Crystal & Symmetry & System & Functional & Remark & Bulk modulus B$_{0}$ [GPa] & measured \\
\hline
KSb$_{2}$ & Fd$\bar{3}$m & at the lattice parameters of KBi$_{2}$ & DFT (r2SCAN) & - & 21 & - \\
wurtzite indium antimonide & - & - & DFT-PBE & - & 38 & InSb (zincblende, F-43m): bulk modulus = 47 GPa \\
tellurium-I & - & - & PET-OMat-S (machine-learned potential) & doubtful: it relaxed to a cell whose proportions differ from the given one's by over 8% & 24 & bulk modulus = 23 GPa (298 K) \\
Ta$_{2}$TiCrO$_{8}$ & Imm2 & - & PET-OMat-S (machine-learned potential) & - & 184 & - \\
bct silicon & I4/mmm & - & DFT (r2SCAN) & - & 88 & Si (diamond, Fd-3m): bulk modulus = 99 GPa \\
Na$_{2}$FeVO$_{4}$ & C2/m & - & SevenNet-0 (machine-learned potential) & - & 102 & - \\
SrCaHf$_{2}$O$_{6}$ & Fm$\bar{3}$m & - & MACE-MPA-0 (machine-learned potential) & - & 167 & - \\
Al$_{4}$PAsSb$_{2}$ & Cm & - & PET-OMAD-S (machine-learned potential) & - & 61 & - \\
Mn$_{5}$Pt$_{2}$Pd$_{3}$ & P2/m & - & SevenNet-0 (machine-learned potential) & - & 156 & - \\
YScP$_{2}$ & P4/mmm & - & MACE-MPA-0 (machine-learned potential) & - & 95 & - \\
In$_{2}$GaAs$_{2}$P$_{5}$ & R3m & - & PET-OMat-S (machine-learned potential) & - & 54 & - \\
InGaO$_{3}$ II & - & - & SevenNet-l3i5 (machine-learned potential) & - & 166 & - \\